At the r²SCAN level, Pd5HgP [P4/mmm] shows an interband ε_2 at 3 eV of 11 and an interband ε_2 at 5 eV of 4.8.
At the r²SCAN level, hexagonal ScRh6Sb4 [P-6m2] shows an interband ε_2 at 3 eV of 14 and an interband ε_2 at 5 eV of 8.4.
At the r²SCAN level, monoclinic La3Ag4In2 [C2/m] shows an interband ε_2 at 0.5 eV of 69, an interband ε_2 at 0.75 eV of 52, an interband ε_2 at 1 eV of 35, an interband ε_2 at 1.25 eV of 26, an interband ε_2 at 1.5 eV of 22 and an interband ε_2 at 2 eV of 13.
According to r²SCAN, NiAs-type CoSe [P63/mmc] has an interband ε_2 at 0.5 eV of 26, an interband ε_2 at 0.75 eV of 22, an interband ε_2 at 1 eV of 13, an interband ε_2 at 1.25 eV of 14, an interband ε_2 at 1.5 eV of 14 and an interband ε_2 at 2 eV of 14.
At the r²SCAN level, orthorhombic Sc2Si3 [Fdd2] shows an interband ε_2 at 3 eV of 17 and an interband ε_2 at 5 eV of 12.
At the r²SCAN level, tetragonal CaLa2Pd4Al3 [P-4m2] shows an interband ε_2 at 3 eV of 7.4 and an interband ε_2 at 5 eV of 6.1.
At the r²SCAN level, tetragonal Hf2Ag [I4/mmm] shows an interband ε_2 at 0.5 eV of 22, an interband ε_2 at 0.75 eV of 34, an interband ε_2 at 1 eV of 37, an interband ε_2 at 1.25 eV of 25, an interband ε_2 at 1.5 eV of 27 and an interband ε_2 at 2 eV of 18.
According to r²SCAN, orthorhombic SrAgAu [Pnma] has an interband ε_2 at 3 eV of 4.7 and an interband ε_2 at 5 eV of 4.7.
According to r²SCAN, tetragonal Pt12AgZn3 [P4/mmm] has an interband ε_2 at 0.5 eV of 110, an interband ε_2 at 0.75 eV of 64, an interband ε_2 at 1 eV of 56, an interband ε_2 at 1.25 eV of 37, an interband ε_2 at 1.5 eV of 31 and an interband ε_2 at 2 eV of 22.
According to r2SCAN+rVV10, YAg2Sn3Se6 [C2/m] has an interband ε_2 at 0.5 eV of 22, an interband ε_2 at 0.75 eV of 8.5, an interband ε_2 at 1 eV of 2.3, an interband ε_2 at 1.25 eV of 2.7, an interband ε_2 at 1.5 eV of 4.1 and an interband ε_2 at 2 eV of 7.6.
According to r²SCAN, Ni8As [I4/mmm] has an interband ε_2 at 3 eV of 10 and an interband ε_2 at 5 eV of 6.8.
At the r²SCAN level, orthorhombic Ca2PtZn [Amm2] shows an interband ε_2 at 0.5 eV of 42, an interband ε_2 at 0.75 eV of 35, an interband ε_2 at 1 eV of 26, an interband ε_2 at 1.25 eV of 21, an interband ε_2 at 1.5 eV of 14 and an interband ε_2 at 2 eV of 11.
According to r²SCAN, tetragonal DyMn12 [I-4m2] has an interband ε_2 at 0.5 eV of 32, an interband ε_2 at 0.75 eV of 42, an interband ε_2 at 1 eV of 35, an interband ε_2 at 1.25 eV of 33, an interband ε_2 at 1.5 eV of 27 and an interband ε_2 at 2 eV of 17.
According to r²SCAN, monoclinic NiPtZn3 [C2/c] has an interband ε_2 at 0.5 eV of 67, an interband ε_2 at 0.75 eV of 35, an interband ε_2 at 1 eV of 24, an interband ε_2 at 1.25 eV of 19, an interband ε_2 at 1.5 eV of 18 and an interband ε_2 at 2 eV of 16.
At the r²SCAN level, orthorhombic Zr3PtO [Cmcm] shows an interband ε_2 at 0.5 eV of 60, an interband ε_2 at 0.75 eV of 33, an interband ε_2 at 1 eV of 35, an interband ε_2 at 1.25 eV of 26, an interband ε_2 at 1.5 eV of 28 and an interband ε_2 at 2 eV of 23.
At the r²SCAN level, CaCuSn3 [Cmmm] shows an interband ε_2 at 3 eV of 13 and an interband ε_2 at 5 eV of 6.6.